First-principles data

| crystal | symmetry | functional | remark | energy of mixing from HfB2 and VB2 in the P6/mmm structure [meV/atom] |
|---|---|---|---|---|
| HfVB4 | Immm, No. 71 | WC | doubtful: it includes the strain energy of another functional's geometry | 81.22 |